crystal; symmetry; case; theory; remark; result
O-deficient orthorhombic Pca2_1 Hf0.75Zr0.25O2 with uncompensated vacancies on 6.25% of the O sites; -; stress-free, one quasi-random Hf24Zr8O60 cell; LDA; not checked against measurements; "lattice constant a 5.183 Å; lattice constant b 4.985 Å; lattice constant c 4.971 Å"
Si(100)-(2×1), with one H on each dimer atom, carrying the product of Si-H* + RuCpEt(CO)2 → Si-RuEt(CO)2* + CpH; -; reaction RuEt(CO)2* + H2 → RuH(CO)2* + C2H6 (with further changes of bonds), 1.18 nm² cell, gas at 10 Pa; transition-state theory on HSE06-D3(BJ)//r²SCAN+rVV10; "not checked against measurements; a lower path may exist"; log10 of the reaction probability per collision (250 °C) -2.7
non-crystalline In–Ga–Zn oxide with [In]:[Ga]:[Zn] = 10:1:1; -; In atom (bonded to 5 O at 2.05 to 2.27 Å), defect-free, quenched sample 1; r²SCAN with semicore states; "such values missed their lab check, which had only other elements; a learned potential made the glass; the sign means little, as η is near 1"; quadrupole coupling C_Q of ¹¹⁵In -200 MHz
amorphous In-Ga-O with In:Ga = 1:1; -; "O atom (bonded to 1 In and 2 Ga; 3.72 Å from the defect) at interstitial H (charge -1; as a hydroxyl; nearest metals Ga at 2.5 Å, In at 2.6 Å, Ga at 2.8 Å, In at 3.2 Å and In at 3.3 Å)"; LAK on r²SCAN geometries; "such values missed their lab check; a learned potential made the glass; metals trap two of the electrons, and in HSE06 such forms are almost never as stable as charge +1"; quadrupole coupling C_Q of ¹⁷O 5.40 MHz
beta-Si3N4; P63/m; N on Si's site, charge 0, spin 1/2, about C1 symmetry, nucleus: Si with 4 N at 1.72 to 1.79 Å, 2.76 Å from the atom with the most spin; r²SCAN on HSE06 geometries; -; net spin on the atom (in its Voronoi cell) 0.009 electrons
α-cristobalite SiO2(101) surface with 4.9 single silanol groups per nm²; -; "surface O atom (bonded to H and Si, and to Al of the adsorbate; donating an H bond to O; level with the adsorbate-free surface's top heavy atom) beside the adsorbed product of the step O-AlMe(OiPr)* + O3 → O-Al(OiPr)(OOOMe)* (earlier: AlMe2(OiPr) monomer binds at O-H and loses Me as CH4), coverage 0.61 per nm²"; r²SCAN+rVV10; the product may have lower forms; "bond length O-H 1.01 Å; bond length O-Si 1.67 Å; bond length O-Al (to the adsorbate) 1.88 Å; hydrogen-bond length from H to its acceptor (donated to O) 1.56 Å"
thermal ALD of Ru on Ru(0001) from Ru(C6H6)(tmm), then N2H4; -; doses: 10 Pa for 2 s then 100 Pa for 10 s, with 5 s purges, tmm: trimethylenemethane; a mean-field microkinetic model on optB88-vdW//rev-vdW-DF2 (worse than guessing on published processes); "this model missed its lab check; the model has no sink for the precursor's carbon, so any that stays limits growth; no sign that the precursor is stable"; highest temperature of the ALD window (scanned from 50 to 400 °C) 400 °C
amorphous HfO2 surface bearing 6.7 OH groups per nm²; -; "tetrakis(dimethylamido)hafnium adsorbed on a full inhibitor layer of pivalic acid (bound by tBuCOOH + OH* → C5H9O2* + H2O; 3.3 per nm²), less one molecule per cell,, 1.19 nm² cell"; transition-state theory on r²SCAN+rVV10; "not checked against measurements; one patch of a glass that a learned potential made; with estimated vibrations"; "Arrhenius activation energy of molecular desorption (250 °C) 0.93 eV; log10 of the prefactor of molecular desorption in s⁻¹ (250 °C) 19.1; log10 of the rate constant of molecular desorption in s⁻¹ (150 °C) 7.9; log10 of the rate constant of molecular desorption in s⁻¹ (250 °C) 10.1; log10 of the rate constant of molecular desorption in s⁻¹ (350 °C) 11.5"